First-principles data

Oxygen substituting for nitrogen (next to 1 In, 4 Sc and 1 Y) in yttrium scandium indium nitride (YSc2InN4) in I4/mmm (1 of 16 replaced) was studied in SevenNet-0 (machine-learned potential), where its substitution energy equals -2.55 eV.